organosilicate glass (SiCOH) with one methyl group to three Si (modelled as Si30C10O55H30), reaction Si-O + H2O → Si-OH + H-O of one molecule with one Si-O bond, at one 1.62 Å bond picked as typical, with the attacked Si bonded to 4 O, and the leaving O to 2 Si at an angle of 132° to the bond; transition-state theory on r²SCAN+rVV10 (remark: not checked against measurements; the glass is a bond-switching model; no tunnelling or back reaction); base-10 logarithm of the ZPE-inclusive rate prefactor in s⁻¹ at 900 °C 11.5
amorphous SiCN:H with a hydrogen content of 39 at.% (simulation cell Si36N22C28H54), reaction Si-H + CH3OH → Si-OCH3 + H2 of one molecule with one Si-H bond, for one typical Si–H bond of length 1.49 Å, with Si bound to 2 H and 2 C and the departing H bound to 1 Si; transition-state theory on r²SCAN+rVV10 (remark: not checked against measurements; the glass is a bond-switching model; no tunnelling or back reaction); base-10 logarithm of the ZPE-inclusive rate prefactor in s⁻¹ at 25 °C 13.9; common logarithm of the rate constant in s⁻¹ at T = 400 °C, given a molecule neighboring the bond -1.0; log10 of the reaction rate per bond in s⁻¹ at 400 °C, in equilibrium with the gas at 1 bar -5.1; base-10 logarithm of the ZPE-inclusive rate prefactor in s⁻¹ at 400 °C 12.8; common logarithm of the rate constant in s⁻¹ at T = 900 °C, given a molecule neighboring the bond 4.5; log10 of the reaction rate per bond in s⁻¹ at 900 °C, in equilibrium with the gas at 1 bar -0.9
amorphous Hf2Si2O5N2, reaction Si-N + NH3 → Si-NH2 + H-N of one molecule with one Si-N bond, at one 1.78 Å bond picked for a low transition state, with the attacked Si bonded to 2 O and 2 N, and the leaving N to 1 Si and 3 Hf at angles of 98°, 112° and 136° to the bond; transition-state theory on r²SCAN+rVV10 (remark: not checked against measurements; a learned potential made the glass; other bonds change too; the highest of 2 saddles; includes the molecule's move from another atom, where it may react more easily; rough, as the saddle's unstable mode wasn't resolved; a higher saddle may lie on the way; no tunnelling or back reaction); base-10 logarithm of the ZPE-inclusive rate prefactor in s⁻¹ at 25 °C 13.1; base-10 logarithm of the ZPE-inclusive rate prefactor in s⁻¹ at 400 °C 12.9; base-10 logarithm of the ZPE-inclusive rate prefactor in s⁻¹ at 900 °C 12.9
hydrogenated amorphous silicon, with 10% H (modelled as H12Si108), reaction Si-Si + HF → Si-F + H-Si of one molecule with one Si-Si bond, at one 2.43 Å bond picked for a low product, with the attacked Si bonded to 4 Si, and the leaving Si to 4 Si at angles of 62°, 91° and 119° to the bond; transition-state theory on r²SCAN+rVV10 (remark: not checked against measurements; a learned potential made the glass; other bonds change too; the highest of 2 saddles; no tunnelling or back reaction); base-10 logarithm of the ZPE-inclusive rate prefactor in s⁻¹ at 25 °C 14.1; common logarithm of the rate constant in s⁻¹ at T = 400 °C, given a molecule neighboring the bond 11.1; base-10 logarithm of the ZPE-inclusive rate prefactor in s⁻¹ at 400 °C 13.2; common logarithm of the rate constant in s⁻¹ at T = 900 °C, given a molecule neighboring the bond 11.8; base-10 logarithm of the ZPE-inclusive rate prefactor in s⁻¹ at 900 °C 13.0
porous organosilica glass (SiCOH) with Me/Si = 2/3 (simulation cell: Si27C18O45H54), reaction Si-O + H2 → Si-H + H-O of one molecule with one Si-O bond, for one representative 1.62 Å Si–O bond, attacked Si coordinated by 3 O and 1 C, leaving O by 2 Si, Si–O–Si angle 139°; transition-state theory on r²SCAN+rVV10 (remark: not checked against measurements; the glass is a bond-switching model; no tunnelling or back reaction); base-10 logarithm of the ZPE-inclusive rate prefactor in s⁻¹ at 900 °C 8.9
amorphous SiOCN with 11% H (modelled as Si40O40N18C10H14), reaction Si-O + NH3 → Si-NH2 + H-O of one molecule with one Si-O bond, at one 1.65 Å bond picked for a low transition state and for a low product, with the attacked Si bonded to 2 O and 2 N, and the leaving O to 2 Si at an angle of 134° to the bond; transition-state theory on r²SCAN+rVV10 (remark: not checked against measurements; the glass is a bond-switching model; no tunnelling or back reaction); base-10 logarithm of the ZPE-inclusive rate prefactor in s⁻¹ at 900 °C 10.1
amorphous fluorinated silicon oxide (SiOF) with 7 at.% fluorine (simulation cell Si36F8O68), reaction Si-F + HBr → Si-Br + HF of one molecule with one Si-F bond, cleavage of one 1.58 Å bond chosen for a low-lying transition state, between an attacked Si bonded to 1 F and 3 O and a leaving F bonded to 1 Si; transition-state theory on r²SCAN+rVV10 (remark: not checked against measurements; the glass is a bond-switching model; no tunnelling or back reaction); base-10 logarithm of the ZPE-inclusive rate prefactor in s⁻¹ at 25 °C 12.1; common logarithm of the rate constant in s⁻¹ at T = 400 °C, given a molecule neighboring the bond -1.8; log10 of the reaction rate per bond in s⁻¹ at 400 °C, in equilibrium with the gas at 1 bar -5.3; base-10 logarithm of the ZPE-inclusive rate prefactor in s⁻¹ at 400 °C 11.8; common logarithm of the rate constant in s⁻¹ at T = 900 °C, given a molecule neighboring the bond 3.8; log10 of the reaction rate per bond in s⁻¹ at 900 °C, in equilibrium with the gas at 1 bar -0.6
LaAlO3 glass, reaction La-O + NH3 → La-NH2 + H-O of one molecule with one La-O bond, one typical site: 2.33 Å bond, attacked La with 7 O neighbors, leaving O with 1 Al and 2 La neighbors, angles to the bond 98° and 131°; transition-state theory on r²SCAN+rVV10 (remark: not checked against measurements; a learned potential made the glass; other bonds change too; no tunnelling or back reaction); base-10 logarithm of the ZPE-inclusive rate prefactor in s⁻¹ at 25 °C 14.5; base-10 logarithm of the ZPE-inclusive rate prefactor in s⁻¹ at 400 °C 13.6; base-10 logarithm of the ZPE-inclusive rate prefactor in s⁻¹ at 900 °C 13.4
Si2N2O glass, reaction Si-N + HBr → Si-Br + H-N of one molecule with one Si-N bond, for one 1.87 Å Si–N linkage singled out for a low-lying reaction product, its attacked Si joined to 1 O and 3 N and its outgoing N bridging 3 Si at 89° and 153° to the linkage; transition-state theory on r²SCAN+rVV10 (remark: not checked against measurements; a learned potential made the glass; no tunnelling or back reaction); base-10 logarithm of the ZPE-inclusive rate prefactor in s⁻¹ at 900 °C 13.1
silicon-rich hydrogenated amorphous silicon nitride (SiN:H) with 13% H (modelled as Si52N56H16), reaction Si-N + HF → Si-F + H-N of one molecule with one Si-N bond, at one 1.75 Å bond picked as typical, with the attacked Si bonded to 1 H and 3 N, and the leaving N to 3 Si at angles of 108° and 125° to the bond; transition-state theory on r²SCAN+rVV10 (remark: not checked against measurements; the glass is a bond-switching model; the attacked bond doesn't fully break; no tunnelling or back reaction); base-10 logarithm of the ZPE-inclusive rate prefactor in s⁻¹ at 900 °C 12.0
Si22C22O33H66 supercell representing low-k OSG (SiCOH) with one terminal methyl per Si, reaction Si-O + NH3 → Si-NH2 + H-O of one molecule with one Si-O bond, at one 1.65 Å bond selected for low transition-state and product energies, attacked Si coordinated by 3 O and 1 C, leaving O by 2 Si, Si–O–Si angle 128°; transition-state theory on r²SCAN+rVV10 (remark: not checked against measurements; the glass is a bond-switching model; no tunnelling or back reaction); base-10 logarithm of the ZPE-inclusive rate prefactor in s⁻¹ at 900 °C 11.0
amorphous SiO2 with one OH group per six Si atoms (Si36O75H6 model), reaction Si-OH + HF → Si-F + H2O of one molecule with one Si-OH bond, for cleavage of one typical Si–O bond of length 1.61 Å, Si center bound to 4 O, departing O bound to 1 H and 1 Si, Si–O–H angle 119°; transition-state theory on r²SCAN+rVV10 (remark: not checked against measurements; the glass is a bond-switching model; a higher saddle may lie on the way; no tunnelling or back reaction); base-10 logarithm of the ZPE-inclusive rate prefactor in s⁻¹ at 25 °C 12.8; common logarithm of the rate constant in s⁻¹ at T = 400 °C, given a molecule neighboring the bond 4.0; log10 of the reaction rate per bond in s⁻¹ at 400 °C, in equilibrium with the gas at 1 bar 0.4; base-10 logarithm of the ZPE-inclusive rate prefactor in s⁻¹ at 400 °C 12.1; common logarithm of the rate constant in s⁻¹ at T = 900 °C, given a molecule neighboring the bond 7.2; log10 of the reaction rate per bond in s⁻¹ at 900 °C, in equilibrium with the gas at 1 bar 2.5
SiO2 glass, reaction Si-O + HF → Si-F + H-O of one molecule with one Si-O bond, one bond chosen as representative, 1.63 Å long, coordination 4 O at the attacked Si and 2 Si at the leaving O, angle at that O 126°; transition-state theory on r²SCAN+rVV10 (remark: not checked against measurements; a learned potential made the glass; the highest of 2 saddles; no tunnelling or back reaction); base-10 logarithm of the ZPE-inclusive rate prefactor in s⁻¹ at 900 °C 12.0
Si4O5N2 glass, reaction Si-N + HF → Si-F + H-N of one molecule with one Si-N bond, one representative 1.73 Å bond, attacked Si coordinated by 2 O and 2 N, leaving N by 3 Si at 131° and 131° to that bond; transition-state theory on r²SCAN+rVV10 (remark: not checked against measurements; a learned potential made the glass; the highest of 2 saddles; rough, as the saddle's unstable mode wasn't resolved; the attacked bond doesn't fully break; a higher saddle may lie on the way; no tunnelling or back reaction); base-10 logarithm of the ZPE-inclusive rate prefactor in s⁻¹ at 900 °C 11.6
non-crystalline SiC hydrogenated to 42 at.% H (cell formula Si40C44H60), reaction Si-Si + HCl → Si-Cl + H-Si of one molecule with one Si-Si bond, at a representative 2.4 Å Si–Si bond, attacked Si coordinated by 1 H, 1 C and 2 Si, leaving Si by 3 C and 1 Si at 89°, 111° and 119° to the bond; transition-state theory on r²SCAN+rVV10 (remark: not checked against measurements; the glass is a bond-switching model; other bonds change too; the highest of 2 saddles; no tunnelling or back reaction); base-10 logarithm of the ZPE-inclusive rate prefactor in s⁻¹ at 25 °C 12.2; common logarithm of the rate constant in s⁻¹ at T = 400 °C, given a molecule neighboring the bond 0.8; log10 of the reaction rate per bond in s⁻¹ at 400 °C, in equilibrium with the gas at 1 bar -5.3; base-10 logarithm of the ZPE-inclusive rate prefactor in s⁻¹ at 400 °C 12.2; common logarithm of the rate constant in s⁻¹ at T = 900 °C, given a molecule neighboring the bond 5.7; log10 of the reaction rate per bond in s⁻¹ at 900 °C, in equilibrium with the gas at 1 bar -0.9
borophosphosilicate glass with three B and two P to 14 Si (modelled as Si28B6P4O75), reaction B-O + H2O → B-OH + H-O of one molecule with one B-O bond, at one 1.36 Å bond picked for a low transition state, with the attacked B bonded to 3 O, and the leaving O to 1 B and 1 Si at an angle of 160° to the bond; transition-state theory on r²SCAN+rVV10 (remark: not checked against measurements; the glass is a bond-switching model; no tunnelling or back reaction); base-10 logarithm of the ZPE-inclusive rate prefactor in s⁻¹ at 900 °C 13.4
phosphosilicate glass with one P to eight Si (modelled as Si32P4O74), reaction Si-O + HCl → Si-Cl + H-O of one molecule with one Si-O bond, at one 1.62 Å bond picked as typical, with the attacked Si bonded to 4 O, and the leaving O to 2 Si at an angle of 141° to the bond; transition-state theory on r²SCAN+rVV10 (remark: not checked against measurements; the glass is a bond-switching model; other bonds change too; the highest of 2 saddles; rough, as the saddle's unstable mode wasn't resolved; no tunnelling or back reaction); base-10 logarithm of the ZPE-inclusive rate prefactor in s⁻¹ at 900 °C 12.6
amorphous SiBCN with 8% H (modelled as Si28B24N54C8H10), reaction B-C + HF → B-F + H-C of one molecule with one B-C bond, at one 1.55 Å bond picked for a low transition state, with the attacked B bonded to 2 N and 1 C, and the leaving C to 3 B and 1 Si at angles of 93°, 99° and 105° to the bond; transition-state theory on r²SCAN+rVV10 (remark: not checked against measurements; the glass is a bond-switching model; no tunnelling or back reaction); base-10 logarithm of the ZPE-inclusive rate prefactor in s⁻¹ at 25 °C 13.9; base-10 logarithm of the ZPE-inclusive rate prefactor in s⁻¹ at 400 °C 12.9; base-10 logarithm of the ZPE-inclusive rate prefactor in s⁻¹ at 900 °C 12.7
Si44N62H26 supercell representing amorphous SiN:H with 20 at% H, reaction Si-H + H2 → Si-H + H2 of one molecule with one Si-H bond, for one typical Si–H bond of length 1.47 Å, with Si bound to 1 H and 3 N and the departing H bound to 1 Si; transition-state theory on r²SCAN+rVV10 (remark: not checked against measurements; the glass is a bond-switching model; other bonds change too; no tunnelling or back reaction); base-10 logarithm of the ZPE-inclusive rate prefactor in s⁻¹ at 900 °C 11.2
H-free amorphous silicon oxycarbide with 9 at.% C (Si42C10O64 model), reaction Si-C + H2O → Si-OH + H-C of one molecule with one Si-C bond, at a 1.89 Å scissile bond chosen as representative, where the attacked silicon has 2 O and 2 C ligands and the leaving carbon binds 4 Si, its other bonds at 84°, 103° and 112° to this one; transition-state theory on r²SCAN+rVV10 (remark: not checked against measurements; the glass is a bond-switching model; no tunnelling or back reaction); base-10 logarithm of the ZPE-inclusive rate prefactor in s⁻¹ at 900 °C 12.6
GeO2 glass, reaction Ge-O + H2O → Ge-OH + H-O of one molecule with one Ge-O bond, single reaction site picked for a low TS: breaking bond 1.75 Å, first shell of attacked Ge 4 O, first shell of leaving O 2 Ge, angle at leaving atom 126°; transition-state theory on r²SCAN+rVV10 (remark: not checked against measurements; a learned potential made the glass; no tunnelling or back reaction); base-10 logarithm of the ZPE-inclusive rate prefactor in s⁻¹ at 900 °C 13.2
SrTiO3 glass, reaction Sr-O + H2O → Sr-OH + H-O of one molecule with one Sr-O bond, at one 2.41 Å bond picked for a low product, with the attacked Sr bonded to 7 O, and the leaving O to 1 Ti and 3 Sr at angles of 98°, 112° and 116° to the bond; transition-state theory on r²SCAN+rVV10 (remark: not checked against measurements; a learned potential made the glass; other bonds change too; the attacked bond doesn't fully break; no tunnelling or back reaction); base-10 logarithm of the ZPE-inclusive rate prefactor in s⁻¹ at 25 °C 13.4; base-10 logarithm of the ZPE-inclusive rate prefactor in s⁻¹ at 400 °C 13.1; base-10 logarithm of the ZPE-inclusive rate prefactor in s⁻¹ at 900 °C 13.1
amorphous SiOₓ with x = 1.75 (modelled as Si40O70), reaction Si-O + HF → Si-F + H-O of one molecule with one Si-O bond, at one 1.62 Å bond picked as typical, with the attacked Si bonded to 4 O, and the leaving O to 2 Si at an angle of 135° to the bond; transition-state theory on r²SCAN+rVV10 (remark: not checked against measurements; the glass is a bond-switching model; the attacked bond doesn't fully break; a higher saddle may lie on the way; no tunnelling or back reaction); base-10 logarithm of the ZPE-inclusive rate prefactor in s⁻¹ at 25 °C 12.2; common logarithm of the rate constant in s⁻¹ at T = 400 °C, given a molecule neighboring the bond 0.8; log10 of the reaction rate per bond in s⁻¹ at 400 °C, in equilibrium with the gas at 1 bar -2.4; base-10 logarithm of the ZPE-inclusive rate prefactor in s⁻¹ at 400 °C 11.8; common logarithm of the rate constant in s⁻¹ at T = 900 °C, given a molecule neighboring the bond 5.3; log10 of the reaction rate per bond in s⁻¹ at 900 °C, in equilibrium with the gas at 1 bar 0.9
GeS2 glass, reaction Ge-S + H2O → Ge-OH + H-S of one molecule with one Ge-S bond, one bond chosen as representative, 2.23 Å long, coordination 4 S at the attacked Ge and 2 Ge at the leaving S, angle at that S 109°; transition-state theory on r²SCAN+rVV10 (remark: not checked against measurements; a learned potential made the glass; other bonds change too; includes the molecule's move from another atom, where it may react more easily; rough, as the saddle's unstable mode wasn't resolved; no tunnelling or back reaction); base-10 logarithm of the ZPE-inclusive rate prefactor in s⁻¹ at 25 °C 13.3; common logarithm of the rate constant in s⁻¹ at T = 400 °C, given a molecule neighboring the bond 4.9; base-10 logarithm of the ZPE-inclusive rate prefactor in s⁻¹ at 400 °C 12.6; common logarithm of the rate constant in s⁻¹ at T = 900 °C, given a molecule neighboring the bond 7.9; base-10 logarithm of the ZPE-inclusive rate prefactor in s⁻¹ at 900 °C 12.4